DFT results

HgZnTe2 (space group R3m) / optB88-vdW / theoretical E<sub>LUMO</sub> − E<sub>HOMO</sub>: 0.000 eV
Ge3SiO8 (space group C2), neutral Ge vacancy (site 2 of 2), 24-atom cell / HSE06@PBE / theoretical E<sub>LUMO</sub> − E<sub>HOMO</sub>: 2.396 eV / M<sub>tot</sub> per cell: 4 μ_B / largest atomic spin magnetic moment: 0.582 μ_B
BiNbLi<sub>2</sub>O<sub>6</sub> (space group R3) / DFT-HSE06 / theoretical E<sub>LUMO</sub> − E<sub>HOMO</sub>: 2.913 eV
Mo<sub>2</sub>W<sub>2</sub>S<sub>7</sub>Te (space group P3m1), neutral sulfur vacancy (site 1 of 7), 36-atom supercell / r2SCAN+D3(BJ) / theoretical E<sub>LUMO</sub> − E<sub>HOMO</sub>: 0.000 eV
ordered In<sub>0.8</sub>Ga<sub>0.2</sub>As (space group R3m) / revTPSS / theoretical E<sub>LUMO</sub> − E<sub>HOMO</sub>: 0.000 eV
4H-germanium (space group P6<sub>3</sub>/mmc), substitutional antimony (site 1 of 2), 1-in-32 replacement / DFT-r2SCAN / theoretical E<sub>LUMO</sub> − E<sub>HOMO</sub>: 0.000 eV
V2MoO8, Hf substituting for V (site 2 of 2) in a sheet, 1 in 6 / DFT-r2SCAN / theoretical E<sub>LUMO</sub> − E<sub>HOMO</sub>: 1.337 eV
ordered Ga<sub>0.5</sub>Al<sub>0.5</sub>N (space group P3m1), silicon substitutional on nitrogen (site 1 of 6), 16.7% Si-doped / DFT-r2SCAN / theoretical E<sub>LUMO</sub> − E<sub>HOMO</sub>: 0.000 eV
BST50 (BaSrTi<sub>2</sub>O<sub>6</sub>) (space group Amm2), nitrogen substitutional on oxygen (site 3 of 3), 8.33% N-doped / PBE0 (remark: doubtful: the step to a band edge, which was taken from another method's bands, may not hold here) / theoretical E<sub>LUMO</sub> − E<sub>HOMO</sub>: 0.000 eV
TaNbP2 (space group Pc), Ge substituting for P (site 2 of 2), 1 in 16 / DFT-PBE (remark: doubtful) / theoretical E<sub>LUMO</sub> − E<sub>HOMO</sub>: 0.000 eV
SnSi2 (space group P3m1), neutral Sn-on-Si antisite (next to 1 Si and 3 Sn), 24-atom cell / DFT-PBE / theoretical E<sub>LUMO</sub> − E<sub>HOMO</sub>: 0.000 eV
GaIn<sub>4</sub>P<sub>2</sub>As<sub>3</sub> (space group R3m), tellurium substitutional on phosphorus (next to 4 In), 16.7% Te-doped / DFT-PBE / theoretical E<sub>LUMO</sub> − E<sub>HOMO</sub>: 0.000 eV
Sn<sub>2</sub>GeSi<sub>3</sub>N<sub>8</sub> (space group Pm), carbon substitutional on nitrogen (site 6 of 8), 12.5% C-doped / PBE0@PBE / theoretical E<sub>LUMO</sub> − E<sub>HOMO</sub>: 2.146 eV / M<sub>tot</sub> per cell: 1 μ_B / largest atomic spin magnetic moment: 0.242 μ_B
Al<sub>3</sub>Ga<sub>2</sub>InN<sub>6</sub> (space group P1), neutral gallium vacancy (site 1 of 2), 24-atom supercell / DFT-HSE06 / theoretical E<sub>LUMO</sub> − E<sub>HOMO</sub>: 0.726 eV / M<sub>tot</sub> per cell: 3 μ_B / largest atomic spin magnetic moment: 0.548 μ_B
In6SbAs4P (space group Cm) / DFT-PBEsol / theoretical E<sub>LUMO</sub> − E<sub>HOMO</sub>: 0.000 eV
orthorhombic zinc monoantimonide, gallium substitutional on zinc, 6.25% Ga-doped / DFT-r2SCAN / theoretical E<sub>LUMO</sub> − E<sub>HOMO</sub>: 0.000 eV / theoretical largest energy gap near the Fermi level: 0.201 eV; vs observed: undoped ZnSb (Pbca): band gap = 0.5 eV (298 K)